r2SCAN+rVV10 run on RuTl2Cl6 (I4/mmm, No. 139) finished: electrons per atom (filled shells, Tl 6s) = 2.0, band centre from the valence band top (filled shells, Tl 6s) = -3.61 eV, electrons per atom (filled shells, Tl 6p) = 0.7, electrons per atom (filled shells, Ru 4d) = 6.3, band centre from the valence band top (filled shells, Ru 4d) = -3.50 eV, electrons per atom (filled shells, Cl 3p) = 5.3
r2SCAN+rVV10 run on SrSb2F10 (Cc, No. 9) finished: electrons per atom (filled shells, Sb 5s) = 1.1, band centre from the valence band top (filled shells, Sb 5s) = -5.96 eV, electrons per atom (filled shells, Sb 5p) = 1.0, band centre from the valence band top (filled shells, Sb 5p) = -4.61 eV, electrons per atom (filled shells, F 2p) = 5.6, band centre from the valence band top (filled shells, F 2p) = -3.49 eV